Simulation summary

Formula & Space group & System & Functional & Work function [eV] \\
\hline
AlAgRhRu (110) & F-43m, No. 216 & film thickness 8.7 Å & DFT-PBE & 4.65 \\
ZnPdMg$_{2}$ (110) & P4/mmm, No. 123 & film thickness 9.1 Å & DFT-PBEsol & 4.01 \\